Simulation summary

At the TM level, Ga₂SiTe (I4̄2d) shows a formation energy of -0.09 eV/atom.

According to LDA, HgSiTe (Pmn2₁) has a volume of 24.7 Å³/atom.

At the r2SCAN+SOC level, La2AgC (R-3m) shows a volume of 24.8 Å³/atom.

At the vdW-DF2 level, Sr2PdAl2Ga (P-6m2) shows a formation energy of -0.62 eV/atom.

At the N12 level, RbIBr (C2/m) (remark: doubtful) shows a hole mass (harmonic mean over directions) of 2.784 m_e.

At the HISS level, InGa3Sb2As2 (Amm2) shows a computed band gap of 0.56 eV.

At the r2SCAN level, InFeCl6 (P-1) shows a volume of 23.1 Å³/atom.

According to r2SCAN, Nb₂OsNiSn₂ (I4̄2d) (remark: without LO-TO splitting) has a highest zone-center phonon frequency of 254 cm-1.